Simulation summary

1. GaHgITe (space group P3m1): r2SCAN+D3(BJ) cell volume per atom 33 Å³ per atom